Computed values

- F-43m AlSb(110) on F-43m ZrCoBi(110), fit 2: r²SCAN+rVV10 with HSE06 band edges ΔEv (AlSb relative to ZrCoBi) 0.0840 eV, ΔEc (AlSb relative to ZrCoBi) 0.343 eV
- TaNbTe₄ (space group P1, #1): r²SCAN+rVV10 volumetric mass density 8.15 g/cm3, energy above the lowest-energy combination of other phases 10 meV per atom, cohesion energy 4.67 eV atom⁻¹, electronic density of states at the Fermi level N(EF) 0.36 per eV per atom
- Fm-3m Ir(100) on I4mm BaSrTi2O6(110) [perovskite (100)]: r²SCAN+rVV10 minimum distance across the interface d_min 2.04 angstrom, interfacial dipole energy 1.17 eV
- Re(0001)/β-YF3-structured YF₃(010) stack: r²SCAN+rVV10 (remark: this method failed a lab check: a work of adhesion's change between two substrates) work of interfacial separation per unit area 0.530 J/m2, Wad (capped at 2γ_metal) 0.527 J/m2, contact angle (CA) 147 deg
- trigonal MgCl₂(0001)/hexagonal Li₃N(101̄0) junction: r²SCAN+rVV10 interface separation energy 0.157 J/m2, minimum distance across the interface d_min 2.71 angstrom, interfacial dipole energy -0.304 eV
- orthorhombic BaTiO₃(100)/cubic AlAs(100) heterointerface, lattice match 2: r²SCAN+rVV10 with HSE06 band edges ΔEv (BaTiO₃ relative to AlAs) -2.42 eV, ΔEc (BaTiO₃ relative to AlAs) -0.888 eV
- trigonal Te(101̄0)/trigonal SrMg₂As₂(101̄1) heterointerface: r²SCAN+rVV10 with HSE06 band edges ΔEv (Te relative to SrMg₂As₂) 0.277 eV, ΔEc (Te relative to SrMg₂As₂) -1.17 eV
- monoclinic Cu₆Sn₅(100)/cubic HfO₂(110) junction: r²SCAN+rVV10 (remark: this method failed a lab check: work of separation) interface separation energy 0.886 J/m2
- Fm-3m RbH(100) on Cmcm BaZnOS(010): r²SCAN+rVV10 interface separation energy 0.349 J/m2, minimum distance across the interface d_min 2.65 angstrom, interfacial dipole energy -1.70 eV
- Ag(001)/Sr-terminated orthorhombic perovskite-structured SrSnO₃(010) stack: r²SCAN+rVV10 with HSE06 band edges n-type SBH 0.805 eV
- cubic RbI(100)/rhombohedral NaN₃(011̄2) junction: r²SCAN+rVV10 interface separation energy 0.206 J/m2, minimum distance across the interface d_min 3.24 angstrom, interfacial dipole energy 0.299 eV
- monoclinic TaTe₂(201̄)/cubic PaN(110) junction: r²SCAN+rVV10 interface separation energy 1.55 J/m2, minimum distance across the interface d_min 3.17 angstrom, work function difference (TaTe₂ minus PaN) 2.00 eV
- cubic Ag(111)/tetragonal Cu₂ZnGeS₄(103) junction: r²SCAN+rVV10 minimum distance across the interface d_min 2.48 angstrom, interfacial dipole energy -0.679 eV
- PdSe2 on PtSSe: r²SCAN+rVV10 E_bind 15.5 meV/Å², interlayer distance 3.28 angstrom, interface dipole potential step -0.00662 eV
- Ru(0001)/Ga₂O₃(011̄2) (corundum type) stack: r²SCAN+rVV10 interfacial distance 2.02 angstrom
- cubic Rb₂O(111)/cubic BaSnO₃(110) heterointerface: r²SCAN+rVV10 with HSE06 band edges ΔEv (Rb₂O relative to BaSnO₃) 2.53 eV, ΔEc (Rb₂O relative to BaSnO₃) 2.70 eV